Simulation summary

With rVV10, we obtain for AlZn3GaSe6 in R3m, #160 an elastic constant C44 of 14.67 GPa and a Poisson's ratio (Hill average) of 0.331.
With Stillinger-Weber (force field), we obtain for Hg4CdSeTe4 in R3m an elastic constant C44 of 14.49 GPa, a Poisson's ratio (Hill average) of 0.337, a longitudinal speed of sound in a polycrystal of 2.924 km/s, a transverse speed of sound in a polycrystal of 1.451 km/s and an elastic Debye temperature of 151.8 K.
With MACE-MPA-0 (machine-learned potential), we obtain for NaBiHf2O6 in R3, #146 an elastic constant C44 of 69.50 GPa, a Poisson's ratio (Hill average) of 0.260, a longitudinal speed of sound in a polycrystal of 5.058 km/s, a transverse speed of sound in a polycrystal of 2.881 km/s and an elastic Debye temperature of 397.9 K.
Calculations on CaSc2Te3 in P-3m1, #164 with SevenNet-l3i5 (machine-learned potential) yield an elastic constant C44 of 32.84 GPa, a Poisson's ratio (Hill average) of 0.303, a longitudinal speed of sound in a polycrystal of 4.030 km/s, a transverse speed of sound in a polycrystal of 2.144 km/s and an elastic Debye temperature of 235.6 K.
Calculations on NbPt2Al3 in P4/mmm, #123 with PET-OMAD-S (machine-learned potential) yield an elastic constant C44 of 88.83 GPa, a Poisson's ratio (Hill average) of 0.354, a longitudinal speed of sound in a polycrystal of 4.846 km/s, a transverse speed of sound in a polycrystal of 2.304 km/s and an elastic Debye temperature of 313.1 K.
Calculations on RbY2TlS4 in P-6m2, #187 with PET-OMat-S (machine-learned potential) yield an elastic constant C44 of 20.60 GPa, a Poisson's ratio (Hill average) of 0.263, a longitudinal speed of sound in a polycrystal of 4.065 km/s, a transverse speed of sound in a polycrystal of 2.305 km/s and an elastic Debye temperature of 254.2 K.
With EAM (force field), we obtain for ZrAu3 in P63/mmc, #194 an elastic constant C44 of 16.27 GPa, a Poisson's ratio (Hill average) of 0.435, a longitudinal speed of sound in a polycrystal of 3.320 km/s, a transverse speed of sound in a polycrystal of 1.123 km/s and an elastic Debye temperature of 142.0 K.
Calculations on HfZrNb2Ge2 in I4mm, #107 with PET-MAD-S 1.6 (machine-learned potential) yield an elastic constant C44 of 71.74 GPa and a Poisson's ratio (Hill average) of 0.351.
With MACE-MPA-0 (machine-learned potential), we obtain for Zr3NbAg2 in P4/mmm, #123 an elastic constant C44 of 40.75 GPa, a Poisson's ratio (Hill average) of 0.389, a longitudinal speed of sound in a polycrystal of 4.266 km/s, a transverse speed of sound in a polycrystal of 1.821 km/s and an elastic Debye temperature of 222.9 K.
Calculations on CdMg6S7 in R3m, #160 with PET-MAD-S 1.6+D3(BJ) (machine-learned potential) yield an elastic constant C44 of 17.23 GPa, a Poisson's ratio (Hill average) of 0.353, a longitudinal speed of sound in a polycrystal of 5.843 km/s, a transverse speed of sound in a polycrystal of 2.785 km/s and an elastic Debye temperature of 329.3 K.
With DFT (LDA), we obtain for HfAuAl in F-43m, #216 an elastic constant C44 of 77.58 GPa, a Poisson's ratio (Hill average) of 0.302, a longitudinal speed of sound in a polycrystal of 4.521 km/s, a transverse speed of sound in a polycrystal of 2.410 km/s and an elastic Debye temperature of 297.2 K.
With PET-MAD-S 1.6+D3(BJ) (machine-learned potential), we obtain for InSiS3 in P-31m an elastic constant C44 of 7.82 GPa and a Poisson's ratio (Hill average) of 0.268.
Calculations on InNiSn in F-43m with DFT-r2SCAN yield an elastic constant C44 of 42.15 GPa, a Poisson's ratio (Hill average) of 0.298, a longitudinal speed of sound in a polycrystal of 4.349 km/s, a transverse speed of sound in a polycrystal of 2.331 km/s and an elastic Debye temperature of 287.5 K.
Calculations on NaAgPtCl6 in P312, #149 with SevenNet-0 (machine-learned potential) yield an elastic constant C44 of 6.16 GPa, a Poisson's ratio (Hill average) of 0.334, a longitudinal speed of sound in a polycrystal of 2.589 km/s, a transverse speed of sound in a polycrystal of 1.294 km/s and an elastic Debye temperature of 147.1 K.
With SevenNet-l3i5 (machine-learned potential), we obtain for Ba4MgSe5 in R-3m an elastic constant C44 of 21.26 GPa, a Poisson's ratio (Hill average) of 0.364, a longitudinal speed of sound in a polycrystal of 3.289 km/s, a transverse speed of sound in a polycrystal of 1.520 km/s and an elastic Debye temperature of 158.2 K.
Calculations on Al2SiSe in I-42d, #122 with PET-OMat-S (machine-learned potential) yield an elastic constant C44 of 42.62 GPa, a Poisson's ratio (Hill average) of 0.250, a longitudinal speed of sound in a polycrystal of 6.122 km/s, a transverse speed of sound in a polycrystal of 3.536 km/s and an elastic Debye temperature of 405.5 K.
Calculations on CaLiIn5 in P4/mmm with PET-MAD-S 1.6 (machine-learned potential) yield an elastic constant C44 of 21.66 GPa, a Poisson's ratio (Hill average) of 0.280, a longitudinal speed of sound in a polycrystal of 3.170 km/s, a transverse speed of sound in a polycrystal of 1.754 km/s and an elastic Debye temperature of 200.3 K.
With PET-MAD-S 1.6 (machine-learned potential), we obtain for AgCuCdGeS4 in I-4, #82 an elastic constant C44 of 27.90 GPa, a Poisson's ratio (Hill average) of 0.363, a longitudinal speed of sound in a polycrystal of 4.358 km/s, a transverse speed of sound in a polycrystal of 2.020 km/s and an elastic Debye temperature of 244.3 K.
Calculations on Mg3Mn2HgS6 in P3m1, #156 with PET-OMat-S (machine-learned potential) (remark: not the ground state) yield an elastic constant C44 of 16.24 GPa, a Poisson's ratio (Hill average) of 0.358, a longitudinal speed of sound in a polycrystal of 4.816 km/s, a transverse speed of sound in a polycrystal of 2.264 km/s and an elastic Debye temperature of 265.2 K.
Calculations on TlGa2AlAs4 in I-42m, #121 with BEEF-vdW yield an elastic constant C44 of 41.53 GPa, a Poisson's ratio (Hill average) of 0.245, a longitudinal speed of sound in a polycrystal of 4.221 km/s, a transverse speed of sound in a polycrystal of 2.454 km/s and an elastic Debye temperature of 273.9 K.
With PET-OMAD-S (machine-learned potential), we obtain for InGa5Sb6 in P31m, #157 an elastic constant C44 of 21.08 GPa, a Poisson's ratio (Hill average) of 0.280, a Vickers hardness (empirical estimate) of 3.674 GPa, a longitudinal speed of sound in a polycrystal of 3.769 km/s, a transverse speed of sound in a polycrystal of 2.083 km/s and an elastic Debye temperature of 223.7 K.
With SevenNet-l3i5 (machine-learned potential), we obtain for La2Ni3Si in P-6m2, #187 an elastic constant C44 of 16.83 GPa, a Poisson's ratio (Hill average) of 0.406, a longitudinal speed of sound in a polycrystal of 4.105 km/s, a transverse speed of sound in a polycrystal of 1.631 km/s and an elastic Debye temperature of 204.1 K.
With PET-OMAD-S+D3(BJ) (machine-learned potential), we obtain for Ga2CS in P-4m2 an elastic constant C44 of 66.14 GPa, a Poisson's ratio (Hill average) of 0.263, a longitudinal speed of sound in a polycrystal of 6.309 km/s, a transverse speed of sound in a polycrystal of 3.577 km/s and an elastic Debye temperature of 477.3 K.
With SevenNet-l3i5+D3(BJ) (machine-learned potential), we obtain for K3RbBeSb2 in R3m, #160 an elastic constant C44 of 1.66 GPa, a Poisson's ratio (Hill average) of 0.370, a longitudinal speed of sound in a polycrystal of 2.650 km/s, a transverse speed of sound in a polycrystal of 1.203 km/s and an elastic Debye temperature of 117.6 K.
With PET-OMat-S (machine-learned potential), we obtain for TaCuAl in P4/nmm, #129 an elastic constant C44 of 40.87 GPa and a Poisson's ratio (Hill average) of 0.404.
Calculations on CsBiS2 in R-3m with PET-OMat-S (machine-learned potential) yield an elastic constant C44 of 22.72 GPa, a Poisson's ratio (Hill average) of 0.258, a longitudinal speed of sound in a polycrystal of 3.463 km/s, a transverse speed of sound in a polycrystal of 1.977 km/s and an elastic Debye temperature of 207.7 K.
Calculations on tetragonal SiS2 with DFT-PBEsol yield an elastic constant C44 of 32.62 GPa, a Poisson's ratio (Hill average) of 0.211, a longitudinal speed of sound in a polycrystal of 4.739 km/s, a transverse speed of sound in a polycrystal of 2.869 km/s and an elastic Debye temperature of 338.7 K.
Calculations on Sr2AuAs in R-3m with DFT-PBEsol yield an elastic constant C44 of 29.18 GPa, a Poisson's ratio (Hill average) of 0.278, a longitudinal speed of sound in a polycrystal of 2.939 km/s, a transverse speed of sound in a polycrystal of 1.630 km/s and an elastic Debye temperature of 172.2 K.
With MACE-MPA-0 (machine-learned potential), we obtain for ZrCoGe in P4/nmm an elastic constant C44 of 72.15 GPa, a Poisson's ratio (Hill average) of 0.286, a longitudinal speed of sound in a polycrystal of 5.700 km/s, a transverse speed of sound in a polycrystal of 3.120 km/s and an elastic Debye temperature of 412.3 K.
With PET-OMAD-S (machine-learned potential), we obtain for LiY4Zn2Al in R-3m, #166 an elastic constant C44 of 22.40 GPa, a Poisson's ratio (Hill average) of 0.280, a longitudinal speed of sound in a polycrystal of 4.238 km/s, a transverse speed of sound in a polycrystal of 2.344 km/s and an elastic Debye temperature of 275.2 K.
Calculations on LiAg3ZrSe4 in P-43m, #215 with DFT-PBEsol yield an elastic constant C44 of 11.55 GPa, a Poisson's ratio (Hill average) of 0.315, a longitudinal speed of sound in a polycrystal of 3.198 km/s, a transverse speed of sound in a polycrystal of 1.661 km/s and an elastic Debye temperature of 188.8 K.
Calculations on BaAuCu in P-6m2, #187 with PET-OMat-S (machine-learned potential) yield an elastic constant C44 of 20.83 GPa, a Poisson's ratio (Hill average) of 0.316, a longitudinal speed of sound in a polycrystal of 2.922 km/s, a transverse speed of sound in a polycrystal of 1.516 km/s and an elastic Debye temperature of 167.9 K.